[r2SCAN ΔSCF on r2SCAN+rVV10 geometries] α-cristobalite SiO₂(101) slab with single (Q3) silanols at a coverage of 4.9 nm⁻², Ga atom (in C2H6GaN; bonded to N, and to 2 O of the surface) of the adsorbed product of the step O-Ga(NMe2)2* + H → O-Ga(NMe2)* + HNMe2 (earlier: Ga(NMe2)3 monomer binds at O-H and loses NMe2 as HNMe2), adsorbed at a surface density of 0.61 × 10¹⁴ per cm² (remark: its lab check passed, but had no case like this; its calibration, in a metal, may not carry over; the product may have lower forms; about the mean of a spin-split line): Ga 2p3/2 binding energy (referenced to the vacuum level of the adsorbate-free surface, calibrated to one measured line) = 1123.36 eV
[HISS] interstitial O near the interface of amorphous HfO2 on amorphous In2O3, 2.4 Å into the amorphous HfO2 from interface 1, bonded to 1 Hf + 2 O at charge +2, bonded to 2 Hf + 2 In at charge -2 (remark: one site in one model; the defect moves or rebonds away from this site; its depth differs with its charge; the same calculation in HSE06 missed its lab check): effective correlation energy U_eff at charge state +1 = 0.21 eV
[DD-PBE0 on HSE06 geometries] rutile SnO2 (P42/mnm), N on O's site next to Zn on Sn's site, charge +2, spin 1/2, about C1 symmetry, nucleus: Sn with 6 O at 2.03 to 2.30 Å, 3.34 Å from the atom with the most spin (remark: the isotropic part lacks core polarization): a_iso(¹¹⁹Sn) = -45.5 MHz, axial component b of the tin-119 hyperfine tensor (A∥ = A_iso + 2b) = -2.73 MHz
[HSE06] monoclinic ZrO2 (P21/c), Hf on Zr's site next to La on Zr's site, charge 0, spin 1/2, about C1 symmetry, nucleus: O with 3 Zr at 2.06 to 2.16 Å, 4.96 Å from the atom with the most spin (remark: a lower, rearranged state exists): ¹⁷O hyperfine coupling (Axx + Ayy + Azz)/3 = -1.99 MHz, anisotropic ¹⁷O hyperfine coupling constant b (A∥ = a + 2b) = -2.43 MHz, ¹⁷O quadrupolar coupling constant CQ = -0.68 MHz, ηQ = 0.76, site spin magnetisation (Voronoi-cell integration) = 0.013 electrons, p-projected spin magnetization within the atom's PAW sphere = 0.012 electrons
[r2SCAN+rVV10] vertically stacked bilayer of HfSSe over SnS₂ (HfSSe ordered S-Hf-Se from below) at the midway point between AbC AbC and AbC BcA stacking, anion positions in capital letters, lowest plane first, strained to remove the lattice mismatch (remark: not checked against measurements): interlayer sliding energy measured from the AbC AbC registry = 19.91 meV per unit cell, perpendicular distance between facing atomic planes of neighbouring layers = 3.182 angstrom, electrostatic potential difference (vacuum above minus vacuum below) = -23.1 mV
[r²SCAN] wurtzite aluminum nitride (P6₃mc), scandium on the aluminum site neighboring silicon on the aluminum site, q = +1 (remark: such values missed their lab check): defect-induced change in the 1s binding energy of one nitrogen atom 1.1 Å from the center of the defect (initial-state model, relative to the perfect crystal) = 0.91 eV, defect-induced change in the 1s binding energy of one nitrogen atom 2.3 Å from the center of the defect (initial-state model, relative to the perfect crystal) = 1.30 eV, defect-induced change in the 1s binding energy of one nitrogen atom 2.4 Å from the center of the defect (initial-state model, relative to the perfect crystal) = 1.22 eV, initial-state N 1s BE shift vs. pristine bulk (one atom at 2.6 Å from the defect center, lower-valued of 2 distinct environments there) = 0.21 eV, initial-state chemical shift of the nitrogen 1s binding energy, referenced to the perfect lattice, for the atom with the higher value of 2 distinct kinds lying 2.6 Å from the centre of the defect = 0.35 eV, defect-induced change in the 1s binding energy of one nitrogen atom 3.2 Å from the center of the defect (initial-state model, relative to the perfect crystal) = 1.14 eV
[PBEsol (partly with r2SCAN force constants) + T-matrix] rhombohedral indium gallium zinc oxide (ZnInGaO₄) (R3m), lanthanum on the indium site, ordered model, charge q = 0 (remark: not checked against measurements; the real, disordered material conducts heat much less well): lowest phonon scattering resonance frequency (sharp or broad) from phase-shift analysis = 1.8 THz
[r2SCAN+rVV10] bilayer of MoSSe (Se-Mo-S from the bottom) on MoSSe (S-Mo-Se from the bottom) with its upper layer shifted 5/12 of the cell's long diagonal from AbA AbA stacking, at +2% biaxial strain, sites lettered from the bottom, anions in capitals, AbA BcB is at 1/3 (remark: not checked against measurements): total energy referenced to the AbA BcB-stacked structure = 8.34 meV per unit cell, perpendicular distance between facing atomic planes of neighbouring layers = 3.331 angstrom, electrostatic potential difference (vacuum above minus vacuum below) = -27.4 mV
[binary-encounter-Bethe (BEB) theory on G0W0 levels//ωB97X-D3(BJ)] gaseous Se(tBu)2, name: bis(tert-butyl)selenium (remark: not checked against measurements): electron energy at the ionization cross section maximum = 68 eV
[r2SCAN+rVV10] Zr on Mo's site beside O on S's site in free-standing monolayer 2H-MoS₂ (remark: not checked against measurements): formation energy when neutral (from hcp Zr, O2 gas, bcc Mo and α-S) = -2.34 eV
[r2SCAN on r2SCAN+rVV10 geometries] hydroxylated w-ZnO(0001) with a bridging OH coverage of 5.6 nm⁻², Sn atom (in C7H19N2Sn; bonded to 2 N and C, and to 2 O of the surface) of the adsorbed product of the step O-H* + Sn(iPr)(NMe2)3 → O-Sn(iPr)(NMe2)2* + HNMe2, adsorbed at a surface density of 0.92 × 10¹⁴ per cm² (remark: the slab has an unscreened polarization field; the product may have lower forms): ground-state QTAIM charge of Sn = 2.07 e, atoms-in-molecules (AIM) charge on Sn with the core vacancy present and its charge counted = 2.26 e, Bader electron gain ΔN of the adsorbate in response to core ionization (overestimates the transferred charge) = 0.34
[HSE06-D3//r2SCAN+rVV10] pyridine adsorbed on chlorinated α-Al2O3(0001), with 5.1 terminal Cl and 5.1 bridging OH per nm², coverage 0.73 per nm², reacted: C5H6N (with H from the surface, unbound) (remark: not checked against measurements; other products may be lower): adsorption energy with surface reaction, referenced to the gas-phase molecule (exothermic negative) = -1.81 eV
[r²SCAN] amorphous InGaO_x (In/Ga = 1/2), O atom (bonded to 4 In; 3.52 Å from the defect) at an O vacancy (charge +2; the missing O was bonded to 1 In and 2 Ga; nearest metals Ga at 2.1 Å, Ga at 2.4 Å, Ga at 2.8 Å, In at 3.2 Å and Ga at 3.4 Å) (remark: such values missed their lab check; a learned potential made the glass; includes a lasting rearrangement of the glass): NQCC C_Q for ¹⁷O = 2.40 MHz, asymmetry parameter η of the electric field gradient tensor = 0.79
[r2SCAN+rVV10] H-terminated Ge(110) (one H per surface Ge atom), etch step Cl2(g) → Cl (on a further Ge) + Cl (on the site's own Ge), with the surface's Ge-Ge and Ge-Ge parted, and Ge-H formed (the first reaction of Cl2 near the Ge-Ge chain bond of (*Ge)(*GeH)2GeH), periodic slab with a lateral area of 1.36 nm²: dipole change Δμ per cell along the outward surface normal (TS minus starting surface) = -1.22 e Å, Hirshfeld atomic charge q(Ge) of the reacting atom at the TS = 0.09 e, change in outward dipole moment per cell from the initial surface to the adsorbed products = -0.44 e Å
[r2SCAN ΔSCF on HSE06 geometries] amorphous Al₂O₃ capped with amorphous HfO₂, O atom (bonded to 3 Al at 1.77 to 1.81 Å; 2.0 Å from the defect's centre; 3.0 Å into the amorphous Al2O3 from the interface) at an O vacancy (charge +2; 4.2 Å into the amorphous Al2O3 from the interface) in a stack (remark: atoms' shifts narrowly missed their lab check; one small model of the interface; includes a wider rearrangement of the stack): XPS binding-energy shift of O 1s from the same atom's defect-free value = 1.42 eV
[PBE0-D3(BJ)//ωB97X-D3(BJ)] the gas-phase ligand exchange WBr5 + SiH2Cl2 → WHBr4 + SiHBrCl2 (remark: not checked against measurements; strong spin-orbit coupling is left out): ΔH of reaction at 298 K = -11.0 kJ mol⁻¹
[HSE06] MgO (Fm-3m), Os on Mg's site, charge -1, spin 1/2, about D4h symmetry, nucleus: Mg with 6 O at 2.07 to 2.16 Å, 2.94 Å from the atom with the most spin, mean of 8 alike (remark: the isotropic part lacks core polarization): ²⁵Mg A-tensor eigenvalue closest to zero = -0.42 MHz, ²⁵Mg A-tensor eigenvalue ranked second by absolute value = -0.48 MHz, ²⁵Mg HFC principal component Aii (largest in magnitude) = -0.97 MHz
[r²SCAN] β-Ga2O3 (C2/m), Hf on Ga's site next to interstitial H, charge 0, on the Ga site with 6 O at 1.94 to 2.07 Å, atom: O with 2 Ga at 1.86 to 1.87 Å and 1 Hf at 2.05 Å, 2.1 Å from the defect: O Bader charge q (ground state) = -1.31 e, Bader charge difference Δq of O (defective minus pristine crystal) = -0.01 e
[r²SCAN] HfZrO4 (Pc), vacancy of O next to interstitial H, on the O site with 1 Hf + 2 Zr neighbours at a mean 2.11 Å, net spin 1 μB at charge -2 and 0 μB at charge -3 (remark: one charge would lose its carrier to a band; such energies were too low in their lab check): Franck-Condon photoionization energy for electron release from charge -3 = 0.79 eV
[r2SCAN on HSE06 geometries] monoclinic HfO2 (P21/c), Pd on Hf's site, charge +2, spin 1, about C1 symmetry: net unpaired spin on all hafnium atoms combined = -0.06 electrons, net unpaired spin on all oxygen atoms combined = 1.94 electrons, net unpaired spin on all palladium atoms combined = 0.12 electrons
[PBEsol] layered hexagonal Zn₀.₆₇Mg₀.₃₃O, held flat, with Si substituted on 4.17% of cation sites and 4.17% of cation sites left vacant for charge compensation, zero pressure, one Zn₂₈Mg₁₆Si₂O₄₈ SQS (remark: not checked against measurements): energy above the wurtzite phase = 36.5 meV per formula unit
[r2SCAN-D4/SMD//B3LYP-D4 with no outer waters and a literature proton hydration energy] formation of neutral [Au(SO₄)(OH)(H₂O)₂] and H⁺ from the [Au(HSO₄)(OH)(H₂O)₂]⁺ cation in water, ligand, in any protonation state: sulfate (remark: the same calculation in ωB97M-V/SMD missed its lab check; the method's mean absolute error on like measurements is 4.0 log units): pK_a at 25 °C = -10.2
[transition-state theory on r2SCAN+rVV10] anatase TiO₂(001) surface hydroxylated with 4.7 singly coordinated (terminal) OH per nm², reaction O-H* + MgCp2 → O-Mg(C5H5)* + CpH (first ligand exchange), 1.28 nm² slab cell (remark: this method missed its lab check on barriers; a structure isn't fully relaxed; charge probably enters the slab's conduction band, so it's sensitive to the k-mesh and method): log10 k_ads→TS (k in s⁻¹) at 100 °C = 8.7, log10 k_ads→TS (k in s⁻¹) at 200 °C = 9.6, log10 k_ads→TS (k in s⁻¹) at 300 °C = 10.2, log10 k_ads→TS (k in s⁻¹) at 400 °C = 10.7
[ωB97M-V/SMD//B3LYP-D4] aqueous cleavage of the Si-O bond of Si(OH)3-OC(O)CH3 (a cluster model of deposited SiO2) by water (helped by H3PO4), microsolvated by 3 extra waters, 1 mol/L etchant, associative route (remark: this method missed its lab check): electronic energy of the reactant complex relative to the isolated reactants = -56.2 kJ mol⁻¹, relative electronic energy of the first intermediate (adduct, separated reactants = 0) = -36.2 kJ mol⁻¹, electronic energy of the second saddle point (H transfer) relative to the separated-reactant asymptote = -21.9 kJ mol⁻¹, electronic energy change on forming the second intermediate (an adduct) from the isolated reactants = -27.6 kJ mol⁻¹, electronic energy of the third saddle point (Si-O breaking) relative to the separated-reactant limit = -16.0 kJ mol⁻¹, electronic energy of the post-reaction complex with respect to the separated reactants = -66.3 kJ mol⁻¹